Relaxed structures from a DFT study of interstitial Cl at the 1/2⟨111⟩ edge dislocation in Ta (Im-3m)

They can include metastable forms and reference structures, such as a clean host or a free molecule. Learned potentials proposed many of the starting structures, and made any amorphous part.

The defect in the dipole's cell (ClTa414), relaxed in PBEsol with the first 233 atoms held:
415
Lattice="32.7401 0 0 0.522 27.8847 -2.6796 0 0 8.0389" pbc="T T T"
Ta 11.855 17.828 -1.352
Ta 14.636 17.769 -1.359
Ta 14.77 22.425 -1.352
Ta 9.01 22.459 -1.354
Ta 11.891 22.471 -1.352
Ta 6.016 26.922 -1.368
Ta 8.977 27.024 -1.365
Ta 6.289 17.736 -1.341
Ta 9.064 17.816 -1.35
Ta 11.919 27.045 -1.347
Ta 14.866 26.98 -1.337
Ta 6.184 5.792 -0.051
Ta 9.29 5.956 -0.074
Ta 5.526 10.532 -0.064
Ta 8.22 10.731 -0.057
Ta 18.372 1.148 -0.014
Ta 3.452 1.175 -0.011
Ta 6.456 1.334 -0.024
Ta 15.372 1.312 -0.002
Ta 9.433 1.44 -0.022
Ta 12.394 1.43 0
Ta 24.4 5.441 -0.013
Ta 27.278 5.415 -0.011
Ta 30.16 5.448 -0.01
Ta 0.31 5.53 -0.017
Ta 21.514 5.519 -0.007
Ta 3.221 5.647 -0.031
Ta 18.609 5.633 0.006
Ta 15.654 5.775 0.022
Ta 24.496 10.09 -0.008
Ta 27.282 10.057 -0.012
Ta 30.071 10.093 -0.016
Ta 21.73 10.191 0.004
Ta 32.836 10.195 -0.029
Ta 2.827 10.346 -0.049
Ta 18.999 10.337 0.022
Ta 16.301 10.52 0.037
Ta 13.612 10.721 0.035
Ta 10.917 10.816 -0.008
Ta 5.425 15.317 -0.012
Ta 16.416 15.313 -0.011
Ta 8.166 15.443 -0.017
Ta 13.68 15.44 -0.005
Ta 10.923 15.487 -0.01
Ta 8.097 20.133 -0.005
Ta 13.757 20.134 -0.019
Ta 10.927 20.164 -0.012
Ta 8.014 24.724 -0.022
Ta 13.852 24.733 -0.004
Ta 10.933 24.766 -0.014
Ta 12.561 5.95 0.053
Ta 7.46 8.271 1.176
Ta 10.058 8.4 1.231
Ta 20.44 3.291 1.316
Ta 2.375 3.358 1.334
Ta 17.459 3.445 1.331
Ta 5.379 3.523 1.317
Ta 14.437 3.62 1.349
Ta 8.407 3.675 1.308
Ta 11.422 3.705 1.332
Ta 26.337 7.727 1.329
Ta 29.168 7.74 1.324
Ta 23.509 7.775 1.338
Ta 31.992 7.807 1.313
Ta 2.052 7.918 1.29
Ta 4.8 8.064 1.252
Ta 18.179 12.797 1.345
Ta 4.556 12.866 1.307
Ta 7.261 13.045 1.297
Ta 10 13.134 1.318
Ta 15.557 17.735 1.316
Ta 7.211 17.77 1.335
Ta 9.994 17.827 1.328
Ta 12.784 17.816 1.326
Ta 7.087 22.419 1.327
Ta 15.732 22.398 1.326
Ta 9.971 22.469 1.326
Ta 12.85 22.462 1.329
Ta 15.854 26.941 1.343
Ta 7.006 26.964 1.311
Ta 9.959 27.041 1.319
Ta 12.899 27.032 1.338
Ta 20.7 7.869 1.353
Ta 17.931 8 1.388
Ta 15.235 8.176 1.435
Ta 15.479 12.982 1.357
Ta 12.756 13.113 1.352
Ta 12.629 8.385 1.503
Ta 4.202 5.692 2.644
Ta 7.202 5.856 2.614
Ta 10.363 5.958 2.646
Ta 1.011 10.242 2.645
Ta 3.728 10.404 2.624
Ta 6.424 10.602 2.617
Ta 9.121 10.777 2.63
Ta 4.454 1.229 2.664
Ta 16.371 1.258 2.674
Ta 7.45 1.376 2.654
Ta 13.385 1.398 2.68
Ta 10.42 1.453 2.664
Ta 25.359 5.426 2.667
Ta 28.238 5.42 2.67
Ta 22.477 5.488 2.669
Ta 31.122 5.47 2.668
Ta 1.277 5.566 2.659
Ta 19.581 5.592 2.681
Ta 16.645 5.724 2.694
Ta 13.601 5.907 2.734
Ta 25.423 10.071 2.669
Ta 28.213 10.061 2.667
Ta 30.996 10.12 2.661
Ta 22.649 10.151 2.679
Ta 19.905 10.285 2.695
Ta 17.199 10.456 2.713
Ta 14.51 10.66 2.716
Ta 11.815 10.803 2.696
Ta 17.322 15.259 2.665
Ta 6.336 15.366 2.664
Ta 14.595 15.405 2.675
Ta 9.084 15.467 2.664
Ta 11.843 15.481 2.672
Ta 6.216 20.083 2.682
Ta 9.04 20.15 2.671
Ta 14.699 20.112 2.657
Ta 11.871 20.161 2.666
Ta 6.058 24.664 2.655
Ta 8.988 24.746 2.66
Ta 14.828 24.707 2.678
Ta 11.906 24.763 2.67
Ta 8.321 8.349 3.827
Ta 5.696 8.124 3.917
Ta 3.371 3.411 4.008
Ta 18.457 3.39 4.005
Ta 6.389 3.582 3.99
Ta 15.448 3.561 4.022
Ta 9.412 3.696 3.997
Ta 12.428 3.689 4.02
Ta 27.281 7.724 4.008
Ta 0.189 7.84 3.988
Ta 21.633 7.833 4.026
Ta 24.45 7.754 4.015
Ta 30.111 7.757 4.001
Ta 2.975 7.963 3.957
Ta 10.906 8.393 4.021
Ta 2.755 12.745 3.994
Ta 19.079 12.739 4.021
Ta 5.456 12.93 3.983
Ta 16.379 12.921 4.033
Ta 8.17 13.087 3.979
Ta 10.92 13.139 4.009
Ta 13.668 13.081 4.038
Ta 16.476 17.695 3.991
Ta 8.136 17.797 4.011
Ta 10.925 17.831 4.008
Ta 13.711 17.797 4.004
Ta 8.049 22.442 4.005
Ta 13.809 22.446 4.009
Ta 10.931 22.473 4.006
Ta 5.021 26.875 3.994
Ta 16.845 26.896 4.022
Ta 7.993 26.998 3.992
Ta 10.939 27.048 4.005
Ta 13.882 27.01 4.021
Ta 18.849 7.953 4.055
Ta 16.126 8.109 4.093
Ta 13.497 8.335 4.184
Ta 17.372 1.202 5.349
Ta 5.456 1.284 5.339
Ta 8.444 1.413 5.335
Ta 26.318 5.417 5.347
Ta 29.198 5.43 5.35
Ta 23.439 5.462 5.347
Ta 32.085 5.498 5.346
Ta 2.246 5.605 5.333
Ta 5.189 5.74 5.317
Ta 8.249 5.922 5.276
Ta 26.352 10.06 5.348
Ta 29.143 10.073 5.346
Ta 31.918 10.155 5.336
Ta 1.921 10.292 5.318
Ta 4.627 10.466 5.299
Ta 7.32 10.672 5.3
Ta 10.018 10.806 5.327
Ta 7.25 15.409 5.342
Ta 10.004 15.482 5.346
Ta 12.814 20.15 5.343
Ta 15.638 20.085 5.333
Ta 9.983 20.16 5.349
Ta 7.038 24.697 5.336
Ta 9.961 24.76 5.342
Ta 11.407 1.449 5.353
Ta 14.378 1.357 5.36
Ta 20.549 5.554 5.356
Ta 17.63 5.677 5.368
Ta 14.644 5.837 5.394
Ta 11.507 5.959 5.377
Ta 23.571 10.117 5.355
Ta 20.815 10.236 5.369
Ta 18.097 10.394 5.388
Ta 15.404 10.589 5.397
Ta 12.712 10.77 5.39
Ta 4.518 15.263 5.351
Ta 15.508 15.362 5.352
Ta 12.762 15.465 5.354
Ta 7.156 20.11 5.358
Ta 15.805 24.675 5.359
Ta 12.879 24.753 5.352
Ta 9.189 8.391 6.52
Ta 3.892 8.011 6.624
Ta 6.586 8.191 6.572
Ta 1.382 3.31 6.697
Ta 19.451 3.338 6.679
Ta 4.373 3.466 6.682
Ta 16.456 3.501 6.696
Ta 7.401 3.637 6.664
Ta 10.419 3.708 6.684
Ta 13.432 3.663 6.708
Ta 25.393 7.737 6.691
Ta 28.225 7.728 6.686
Ta 22.569 7.802 6.701
Ta 31.052 7.78 6.677
Ta 1.123 7.877 6.66
Ta 19.771 7.909 6.722
Ta 19.98 12.682 6.695
Ta 3.656 12.804 6.67
Ta 17.279 12.858 6.708
Ta 6.357 12.991 6.659
Ta 14.575 13.037 6.719
Ta 9.083 13.117 6.666
Ta 11.839 13.132 6.7
Ta 17.023 8.051 6.76
Ta 14.357 8.252 6.83
Ta 11.758 8.401 6.805
Ta 22.781 17.278 -1.366
Ta 20.096 17.476 -1.37
Ta 17.386 17.645 -1.368
Ta 17.64 22.33 -1.353
Ta 6.138 22.389 -1.351
Ta 26.807 26.423 -1.37
Ta 29.752 26.462 -1.361
Ta 32.761 26.623 -1.367
Ta 3.034 26.783 -1.368
Ta 25.478 17.077 -1.347
Ta 28.191 17.088 -1.342
Ta 30.884 17.234 -1.331
Ta 0.837 17.419 -1.329
Ta 3.546 17.59 -1.336
Ta 30.207 22.004 -1.297
Ta 23.419 22.052 -1.329
Ta 20.522 22.215 -1.344
Ta 33.125 22.159 -1.342
Ta 3.263 22.285 -1.349
Ta 23.818 26.538 -1.344
Ta 20.816 26.701 -1.34
Ta 17.829 26.853 -1.337
Ta 26.365 21.91 -0.971
Ta 24.653 19.506 -0.093
Ta 27.268 0.829 -0.017
Ta 24.335 0.865 -0.027
Ta 30.205 0.886 -0.007
Ta 0.446 1.024 -0.006
Ta 21.369 0.994 -0.021
Ta 27.288 14.736 -0.006
Ta 24.538 14.79 -0.02
Ta 30.029 14.807 0.006
Ta 21.823 14.953 -0.019
Ta 32.743 14.96 -0.002
Ta 2.709 15.14 -0.009
Ta 19.123 15.138 -0.015
Ta 22.041 19.766 -0.033
Ta 32.524 19.763 0.012
Ta 2.514 19.912 0.008
Ta 19.334 19.92 -0.037
Ta 5.293 20.042 0.001
Ta 16.563 20.048 -0.027
Ta 28.809 24.162 -0.042
Ta 31.887 24.335 -0.047
Ta 22.688 24.353 0.016
Ta 2.151 24.504 -0.036
Ta 19.716 24.515 0.005
Ta 5.098 24.631 -0.027
Ta 16.773 24.643 0.002
Ta 27.26 19.442 0.055
Ta 29.866 19.562 0.075
Ta 25.717 24.258 0.051
Ta 26.304 3.12 1.326
Ta 29.214 3.138 1.334
Ta 23.388 3.18 1.319
Ta 32.145 3.228 1.337
Ta 26.364 12.397 1.331
Ta 29.124 12.42 1.329
Ta 23.61 12.476 1.33
Ta 31.87 12.524 1.327
Ta 20.882 12.621 1.335
Ta 1.853 12.683 1.315
Ta 26.378 17.065 1.344
Ta 29.081 17.112 1.339
Ta 23.682 17.213 1.326
Ta 20.997 17.419 1.308
Ta 1.741 17.476 1.344
Ta 4.46 17.64 1.341
Ta 18.294 17.593 1.312
Ta 24.472 21.979 1.322
Ta 31.168 22.052 1.306
Ta 1.353 22.205 1.313
Ta 21.488 22.168 1.329
Ta 4.223 22.322 1.326
Ta 18.601 22.294 1.326
Ta 27.788 26.411 1.331
Ta 24.813 26.5 1.34
Ta 30.78 26.534 1.311
Ta 21.818 26.646 1.338
Ta 1.041 26.685 1.308
Ta 4.035 26.836 1.311
Ta 18.825 26.801 1.342
Ta 31.786 17.29 1.35
Ta 28.034 21.908 1.357
Ta 25.575 19.505 2.583
Ta 22.958 19.705 2.63
Ta 20.257 19.876 2.64
Ta 29.872 24.268 2.59
Ta 32.916 24.417 2.626
Ta 3.132 24.555 2.646
Ta 25.314 0.846 2.657
Ta 28.243 0.831 2.669
Ta 31.196 0.936 2.669
Ta 22.358 0.955 2.659
Ta 1.452 1.081 2.668
Ta 19.366 1.104 2.666
Ta 28.204 14.746 2.68
Ta 25.452 14.76 2.664
Ta 22.729 14.897 2.658
Ta 30.938 14.85 2.685
Ta 0.908 15.019 2.673
Ta 20.025 15.081 2.662
Ta 3.614 15.199 2.669
Ta 28.175 19.423 2.732
Ta 30.784 19.61 2.713
Ta 0.708 19.809 2.684
Ta 3.441 19.957 2.684
Ta 17.495 20.011 2.65
Ta 26.791 24.148 2.668
Ta 23.719 24.279 2.688
Ta 20.709 24.461 2.683
Ta 17.75 24.599 2.684
Ta 29.529 21.943 3.858
Ta 27.274 3.119 4.006
Ta 24.363 3.15 3.999
Ta 30.187 3.163 4.015
Ta 0.39 3.27 4.018
Ta 21.427 3.252 3.996
Ta 24.527 12.439 4.009
Ta 27.285 12.394 4.011
Ta 30.042 12.447 4.008
Ta 21.79 12.57 4.012
Ta 32.781 12.575 4.003
Ta 27.278 17.057 4.021
Ta 24.58 17.159 4.007
Ta 29.992 17.173 4.032
Ta 21.889 17.353 3.984
Ta 32.687 17.351 4.032
Ta 2.644 17.532 4.024
Ta 19.198 17.538 3.988
Ta 5.374 17.689 4.02
Ta 25.293 21.952 4.012
Ta 22.437 22.115 4.007
Ta 32.261 22.108 3.987
Ta 2.322 22.248 4.002
Ta 19.562 22.255 4.007
Ta 5.179 22.357 4.01
Ta 16.683 22.365 4.006
Ta 25.83 26.421 4.002
Ta 28.772 26.43 4.02
Ta 22.827 26.587 4.011
Ta 31.768 26.567 3.997
Ta 2.038 26.739 3.99
Ta 19.822 26.751 4.019
Cl 27.486 21.592 5.004
Ta 26.29 0.826 5.343
Ta 23.345 0.912 5.338
Ta 20.367 1.05 5.343
Ta 2.453 1.132 5.348
Ta 26.37 14.739 5.348
Ta 23.629 14.835 5.337
Ta 20.925 15.019 5.341
Ta 18.224 15.198 5.344
Ta 26.37 19.378 5.33
Ta 23.804 19.619 5.288
Ta 21.156 19.823 5.32
Ta 18.42 19.968 5.324
Ta 30.855 24.265 5.321
Ta 1.153 24.46 5.325
Ta 4.113 24.59 5.332
Ta 29.223 0.855 5.354
Ta 32.189 0.977 5.353
Ta 29.122 14.769 5.365
Ta 31.842 14.904 5.36
Ta 1.806 15.083 5.353
Ta 29.024 19.495 5.449
Ta 31.637 19.713 5.38
Ta 1.596 19.868 5.374
Ta 4.359 20.003 5.364
Ta 27.787 24.116 5.358
Ta 24.71 24.246 5.387
Ta 21.705 24.413 5.37
Ta 18.736 24.559 5.365
Ta 25.336 3.128 6.682
Ta 28.246 3.123 6.688
Ta 22.41 3.211 6.678
Ta 31.167 3.194 6.696
Ta 25.447 12.414 6.689
Ta 28.207 12.4 6.688
Ta 22.698 12.517 6.69
Ta 30.957 12.484 6.688
Ta 0.947 12.627 6.679

The defect in the dipole's cell (ClTa414), relaxed in PBEsol with the first 236 atoms held:
415
Lattice="32.7401 0 0 0.522 27.8847 -2.6796 0 0 8.0389" pbc="T T T"
Ta 17.391 17.65 -1.373
Ta 11.855 17.828 -1.352
Ta 14.636 17.769 -1.359
Ta 17.66 22.333 -1.36
Ta 14.77 22.425 -1.352
Ta 9.01 22.459 -1.354
Ta 11.891 22.471 -1.352
Ta 8.977 27.024 -1.365
Ta 9.064 17.816 -1.35
Ta 17.841 26.846 -1.341
Ta 11.919 27.045 -1.347
Ta 14.866 26.98 -1.337
Ta 6.184 5.792 -0.051
Ta 9.29 5.956 -0.074
Ta 5.526 10.532 -0.064
Ta 8.22 10.731 -0.057
Ta 18.372 1.148 -0.014
Ta 6.456 1.334 -0.024
Ta 15.372 1.312 -0.002
Ta 9.433 1.44 -0.022
Ta 12.394 1.43 0
Ta 24.4 5.441 -0.013
Ta 27.278 5.415 -0.011
Ta 30.16 5.448 -0.01
Ta 0.31 5.53 -0.017
Ta 21.514 5.519 -0.007
Ta 3.221 5.647 -0.031
Ta 18.609 5.633 0.006
Ta 15.654 5.775 0.022
Ta 24.496 10.09 -0.008
Ta 27.282 10.057 -0.012
Ta 30.071 10.093 -0.016
Ta 21.73 10.191 0.004
Ta 32.836 10.195 -0.029
Ta 2.827 10.346 -0.049
Ta 18.999 10.337 0.022
Ta 16.301 10.52 0.037
Ta 13.612 10.721 0.035
Ta 10.917 10.816 -0.008
Ta 19.126 15.146 -0.025
Ta 16.416 15.313 -0.011
Ta 8.166 15.443 -0.017
Ta 13.68 15.44 -0.005
Ta 10.923 15.487 -0.01
Ta 8.097 20.133 -0.005
Ta 13.757 20.134 -0.019
Ta 16.574 20.053 -0.031
Ta 10.927 20.164 -0.012
Ta 16.786 24.638 0.001
Ta 8.014 24.724 -0.022
Ta 13.852 24.733 -0.004
Ta 10.933 24.766 -0.014
Ta 12.561 5.95 0.053
Ta 7.46 8.271 1.176
Ta 10.058 8.4 1.231
Ta 20.44 3.291 1.316
Ta 2.375 3.358 1.334
Ta 17.459 3.445 1.331
Ta 5.379 3.523 1.317
Ta 14.437 3.62 1.349
Ta 8.407 3.675 1.308
Ta 11.422 3.705 1.332
Ta 26.337 7.727 1.329
Ta 29.168 7.74 1.324
Ta 23.509 7.775 1.338
Ta 31.992 7.807 1.313
Ta 2.052 7.918 1.29
Ta 4.8 8.064 1.252
Ta 20.884 12.626 1.33
Ta 18.179 12.797 1.345
Ta 4.556 12.866 1.307
Ta 7.261 13.045 1.297
Ta 10 13.134 1.318
Ta 18.301 17.601 1.3
Ta 15.557 17.735 1.316
Ta 7.211 17.77 1.335
Ta 9.994 17.827 1.328
Ta 12.784 17.816 1.326
Ta 15.732 22.398 1.326
Ta 9.971 22.469 1.326
Ta 12.85 22.462 1.329
Ta 18.84 26.792 1.334
Ta 15.854 26.941 1.343
Ta 7.006 26.964 1.311
Ta 9.959 27.041 1.319
Ta 12.899 27.032 1.338
Ta 20.7 7.869 1.353
Ta 17.931 8 1.388
Ta 15.235 8.176 1.435
Ta 15.479 12.982 1.357
Ta 12.756 13.113 1.352
Ta 12.629 8.385 1.503
Ta 4.202 5.692 2.644
Ta 7.202 5.856 2.614
Ta 10.363 5.958 2.646
Ta 1.011 10.242 2.645
Ta 3.728 10.404 2.624
Ta 6.424 10.602 2.617
Ta 9.121 10.777 2.63
Ta 17.507 20.017 2.642
Ta 19.371 1.094 2.661
Ta 4.454 1.229 2.664
Ta 16.371 1.258 2.674
Ta 7.45 1.376 2.654
Ta 13.385 1.398 2.68
Ta 10.42 1.453 2.664
Ta 25.359 5.426 2.667
Ta 28.238 5.42 2.67
Ta 22.477 5.488 2.669
Ta 31.122 5.47 2.668
Ta 1.277 5.566 2.659
Ta 19.581 5.592 2.681
Ta 16.645 5.724 2.694
Ta 13.601 5.907 2.734
Ta 25.423 10.071 2.669
Ta 28.213 10.061 2.667
Ta 30.996 10.12 2.661
Ta 22.649 10.151 2.679
Ta 19.905 10.285 2.695
Ta 17.199 10.456 2.713
Ta 14.51 10.66 2.716
Ta 11.815 10.803 2.696
Ta 17.322 15.259 2.665
Ta 6.336 15.366 2.664
Ta 14.595 15.405 2.675
Ta 9.084 15.467 2.664
Ta 11.843 15.481 2.672
Ta 9.04 20.15 2.671
Ta 14.699 20.112 2.657
Ta 11.871 20.161 2.666
Ta 17.771 24.595 2.679
Ta 8.988 24.746 2.66
Ta 14.828 24.707 2.678
Ta 11.906 24.763 2.67
Ta 8.321 8.349 3.827
Ta 5.696 8.124 3.917
Ta 21.424 3.248 3.995
Ta 3.371 3.411 4.008
Ta 18.457 3.39 4.005
Ta 6.389 3.582 3.99
Ta 15.448 3.561 4.022
Ta 9.412 3.696 3.997
Ta 12.428 3.689 4.02
Ta 27.281 7.724 4.008
Ta 0.189 7.84 3.988
Ta 21.633 7.833 4.026
Ta 24.45 7.754 4.015
Ta 30.111 7.757 4.001
Ta 2.975 7.963 3.957
Ta 10.906 8.393 4.021
Ta 21.789 12.573 4.006
Ta 19.079 12.739 4.021
Ta 5.456 12.93 3.983
Ta 16.379 12.921 4.033
Ta 8.17 13.087 3.979
Ta 10.92 13.139 4.009
Ta 13.668 13.081 4.038
Ta 16.476 17.695 3.991
Ta 8.136 17.797 4.011
Ta 10.925 17.831 4.008
Ta 13.711 17.797 4.004
Ta 8.049 22.442 4.005
Ta 13.809 22.446 4.009
Ta 16.695 22.367 4.003
Ta 10.931 22.473 4.006
Ta 16.845 26.896 4.022
Ta 7.993 26.998 3.992
Ta 10.939 27.048 4.005
Ta 13.882 27.01 4.021
Ta 18.849 7.953 4.055
Ta 16.126 8.109 4.093
Ta 13.497 8.335 4.184
Ta 17.372 1.202 5.349
Ta 5.456 1.284 5.339
Ta 8.444 1.413 5.335
Ta 26.318 5.417 5.347
Ta 29.198 5.43 5.35
Ta 23.439 5.462 5.347
Ta 32.085 5.498 5.346
Ta 2.246 5.605 5.333
Ta 5.189 5.74 5.317
Ta 8.249 5.922 5.276
Ta 26.352 10.06 5.348
Ta 29.143 10.073 5.346
Ta 31.918 10.155 5.336
Ta 1.921 10.292 5.318
Ta 4.627 10.466 5.299
Ta 7.32 10.672 5.3
Ta 10.018 10.806 5.327
Ta 18.225 15.203 5.339
Ta 7.25 15.409 5.342
Ta 10.004 15.482 5.346
Ta 12.814 20.15 5.343
Ta 15.638 20.085 5.333
Ta 9.983 20.16 5.349
Ta 9.961 24.76 5.342
Ta 11.407 1.449 5.353
Ta 14.378 1.357 5.36
Ta 20.549 5.554 5.356
Ta 17.63 5.677 5.368
Ta 14.644 5.837 5.394
Ta 11.507 5.959 5.377
Ta 23.571 10.117 5.355
Ta 20.815 10.236 5.369
Ta 18.097 10.394 5.388
Ta 15.404 10.589 5.397
Ta 12.712 10.77 5.39
Ta 15.508 15.362 5.352
Ta 12.762 15.465 5.354
Ta 15.805 24.675 5.359
Ta 12.879 24.753 5.352
Ta 9.189 8.391 6.52
Ta 3.892 8.011 6.624
Ta 6.586 8.191 6.572
Ta 19.451 3.338 6.679
Ta 4.373 3.466 6.682
Ta 16.456 3.501 6.696
Ta 7.401 3.637 6.664
Ta 10.419 3.708 6.684
Ta 13.432 3.663 6.708
Ta 25.393 7.737 6.691
Ta 28.225 7.728 6.686
Ta 22.569 7.802 6.701
Ta 31.052 7.78 6.677
Ta 1.123 7.877 6.66
Ta 19.771 7.909 6.722
Ta 19.98 12.682 6.695
Ta 3.656 12.804 6.67
Ta 17.279 12.858 6.708
Ta 6.357 12.991 6.659
Ta 14.575 13.037 6.719
Ta 9.083 13.117 6.666
Ta 11.839 13.132 6.7
Ta 17.023 8.051 6.76
Ta 14.357 8.252 6.83
Ta 11.758 8.401 6.805
Ta 30.243 21.954 -1.617
Ta 25.501 17.142 -1.359
Ta 30.922 17.159 -1.354
Ta 22.812 17.309 -1.376
Ta 20.117 17.486 -1.378
Ta 26.37 21.924 -1.399
Ta 23.414 22.082 -1.377
Ta 33.137 22.148 -1.387
Ta 20.524 22.208 -1.365
Ta 3.267 22.293 -1.366
Ta 6.139 22.395 -1.356
Ta 32.759 26.61 -1.364
Ta 3.035 26.784 -1.371
Ta 6.024 26.929 -1.371
Ta 28.205 17.075 -1.337
Ta 0.873 17.394 -1.34
Ta 3.569 17.585 -1.344
Ta 6.299 17.732 -1.346
Ta 26.818 26.415 -1.347
Ta 23.828 26.549 -1.343
Ta 29.759 26.451 -1.34
Ta 20.824 26.701 -1.343
Ta 24.772 19.62 -0.076
Ta 31.864 24.321 -0.057
Ta 27.276 0.821 -0.007
Ta 24.337 0.887 -0.015
Ta 30.21 0.882 0
Ta 0.444 1.02 -0.007
Ta 21.363 1.009 -0.018
Ta 3.454 1.183 -0.015
Ta 27.286 14.745 -0.017
Ta 24.546 14.816 -0.028
Ta 30.039 14.774 -0.004
Ta 32.762 14.934 -0.007
Ta 21.836 14.973 -0.024
Ta 2.721 15.135 -0.013
Ta 5.431 15.311 -0.016
Ta 27.367 19.443 -0.049
Ta 32.595 19.734 0.001
Ta 22.096 19.775 -0.049
Ta 2.536 19.915 0.002
Ta 19.358 19.921 -0.046
Ta 5.3 20.047 -0.003
Ta 28.776 24.129 -0.031
Ta 25.713 24.2 0.01
Ta 22.682 24.377 0.003
Ta 2.13 24.503 -0.039
Ta 19.717 24.51 -0.004
Ta 5.091 24.637 -0.033
Ta 30.014 19.414 0.057
Cl 29.072 21.665 0.441
Ta 26.311 3.12 1.327
Ta 29.22 3.136 1.335
Ta 23.39 3.182 1.32
Ta 32.147 3.225 1.338
Ta 26.361 12.406 1.326
Ta 29.121 12.41 1.325
Ta 23.61 12.486 1.325
Ta 31.87 12.511 1.323
Ta 1.854 12.679 1.312
Ta 26.411 17.101 1.313
Ta 29.12 17.081 1.341
Ta 23.704 17.246 1.304
Ta 31.814 17.253 1.335
Ta 21.013 17.424 1.3
Ta 1.766 17.467 1.348
Ta 4.471 17.64 1.336
Ta 24.245 22.021 1.338
Ta 31.273 22.03 1.336
Ta 1.365 22.198 1.322
Ta 21.454 22.169 1.327
Ta 4.222 22.331 1.322
Ta 18.601 22.287 1.319
Ta 7.096 22.421 1.325
Ta 27.785 26.409 1.317
Ta 24.808 26.506 1.337
Ta 30.743 26.483 1.325
Ta 1.019 26.671 1.314
Ta 21.815 26.659 1.338
Ta 4.03 26.836 1.31
Ta 26.961 21.867 1.499
Ta 25.561 19.483 2.581
Ta 22.95 19.706 2.641
Ta 20.26 19.866 2.634
Ta 32.878 24.379 2.635
Ta 3.124 24.551 2.646
Ta 6.071 24.67 2.65
Ta 25.322 0.848 2.662
Ta 28.251 0.834 2.675
Ta 31.193 0.915 2.68
Ta 22.362 0.958 2.657
Ta 1.444 1.069 2.671
Ta 28.204 14.743 2.669
Ta 25.455 14.777 2.652
Ta 30.945 14.824 2.678
Ta 22.735 14.911 2.655
Ta 0.915 15.007 2.67
Ta 20.029 15.082 2.655
Ta 3.619 15.197 2.666
Ta 28.164 19.458 2.742
Ta 0.705 19.812 2.686
Ta 3.443 19.963 2.684
Ta 6.231 20.083 2.675
Ta 26.713 24.221 2.745
Ta 29.804 24.211 2.663
Ta 23.661 24.333 2.705
Ta 20.7 24.473 2.684
Ta 30.785 19.585 2.753
Ta 27.278 3.117 4.01
Ta 24.364 3.156 4.001
Ta 30.189 3.156 4.017
Ta 0.389 3.265 4.017
Ta 27.28 12.399 4.006
Ta 30.039 12.436 4.005
Ta 24.525 12.45 4.004
Ta 32.782 12.564 3.999
Ta 2.758 12.738 3.989
Ta 27.308 17.068 4.01
Ta 30.004 17.131 4.013
Ta 24.602 17.178 3.997
Ta 32.701 17.333 4.017
Ta 21.911 17.364 3.985
Ta 2.659 17.531 4.021
Ta 19.21 17.54 3.984
Ta 5.381 17.691 4.013
Ta 28.901 21.923 3.971
Ta 25.439 21.95 4.016
Ta 22.444 22.124 4.013
Ta 32.104 22.091 3.99
Ta 19.559 22.248 4.002
Ta 2.302 22.251 3.997
Ta 5.181 22.364 4.003
Ta 28.767 26.416 4.014
Ta 25.794 26.477 4.023
Ta 22.811 26.604 4.023
Ta 31.759 26.562 3.995
Ta 2.034 26.732 3.99
Ta 19.821 26.754 4.019
Ta 5.028 26.884 3.988
Ta 26.298 0.831 5.344
Ta 23.351 0.917 5.339
Ta 2.451 1.129 5.346
Ta 20.367 1.054 5.341
Ta 26.368 14.756 5.338
Ta 23.641 14.862 5.333
Ta 20.931 15.026 5.335
Ta 1.822 15.069 5.345
Ta 4.526 15.255 5.343
Ta 26.485 19.468 5.268
Ta 23.876 19.663 5.306
Ta 21.183 19.821 5.314
Ta 18.428 19.965 5.322
Ta 30.859 24.29 5.281
Ta 1.15 24.449 5.311
Ta 4.113 24.597 5.325
Ta 7.046 24.702 5.334
Ta 29.228 0.846 5.356
Ta 32.188 0.971 5.355
Ta 29.118 14.757 5.353
Ta 31.856 14.875 5.353
Ta 29.073 19.471 5.428
Ta 31.697 19.638 5.377
Ta 1.627 19.865 5.357
Ta 4.376 20.006 5.357
Ta 7.168 20.109 5.355
Ta 27.78 24.123 5.373
Ta 24.702 24.25 5.37
Ta 21.682 24.417 5.361
Ta 18.729 24.558 5.357
Ta 25.339 3.134 6.682
Ta 28.248 3.123 6.691
Ta 22.409 3.216 6.675
Ta 31.165 3.189 6.697
Ta 1.378 3.312 6.696
Ta 25.44 12.425 6.685
Ta 28.199 12.4 6.686
Ta 22.698 12.529 6.685
Ta 30.956 12.469 6.683
Ta 0.951 12.617 6.674
